Simulation summary

Q: What does r2SCAN+D3(BJ) give for a two-dimensional crystal of PtTeSe₄ (C2/m) (3-layer-thick film)?
A: The ionization energy is 5.07 eV.

Q: What does N12 give for a two-dimensional crystal of zinc indium sulfide (remark: doubtful)?
A: The ionization energy is 4.08 eV.